Computed values

Calculations on a Zn atom (bonded to 5 O; 4.00 Å from the defect) at an O vacancy holding one H (charge -1; as H on metal; the missing O was bonded to 4 Zn; nearest metals Zn at 1.9 Å, Zn at 2.1 Å, Zn at 2.1 Å, Zn at 2.8 Å and Zn at 3.0 Å) in amorphous In-Ga-Zn oxide (In:Ga:Zn = 1:1:4) with HSE06 on r2SCAN geometries (remark: such values missed their lab check; a learned potential made the glass; it may ionize in a larger cell; metals trap two of the electrons, and in HSE06 such forms are almost never as stable as charge +1) yield a quadrupole coupling C_Q of ⁶⁷Zn of -20.0 MHz.

With HSE06 on r2SCAN geometries, we obtain for a Zn atom (bonded to 3 O; 3.10 Å from the defect) at interstitial H (charge -1; as a hydroxyl; nearest metals Ga at 2.5 Å, In at 2.8 Å, Zn at 3.1 Å, Ga at 3.2 Å and Zn at 5.4 Å) in low-density a-InGaZnO4 (ρ = 5.24 g/cm³) (remark: such values missed their lab check; a learned potential made the glass; it may ionize in a larger cell; metals trap two of the electrons, and in HSE06 such forms are almost never as stable as charge +1; includes a lasting rearrangement of the glass) a quadrupole coupling C_Q of ⁶⁷Zn of 58.8 MHz.

Calculations on a Zn atom (bonded to 4 O at 1.89 to 2.01 Å) in a-InZnO (In:Zn = 5:1) (defect-free, quenched sample 2) with LAK on r2SCAN geometries (remark: such values missed their lab check; a learned potential made the glass) yield a quadrupole coupling C_Q of ⁶⁷Zn of -14.8 MHz.

With DFT (r2SCAN), we obtain for a Zn atom (bonded to 4 O; 3.92 Å from the defect) at an O vacancy (charge +2; the missing O was bonded to 3 In and 1 Zn; nearest metals Zn at 1.9 Å, In at 2.3 Å, In at 2.4 Å, In at 2.6 Å and In at 3.4 Å) in amorphous mixed oxide of indium, gallium and zinc in the atomic proportions 3:1:2 (remark: such values missed their lab check; a learned potential made the glass; includes a lasting rearrangement of the glass) a quadrupole coupling C_Q of ⁶⁷Zn of -30.3 MHz and a field-gradient asymmetry η of 0.81.